First-principles data

## tetragonal Cs2ReFBr5 [I4mm]
r2SCAN results
remark: not the ground state
net moment: 0.3 μB/atom